Calculated properties

At the r2SCAN level, Au₄Al [P2₁3] shows a partial DOS of Au 5d states at EF per eV and Au atom of 0.082 and a partial DOS of Al 3p states at EF per eV and Al atom of 0.39.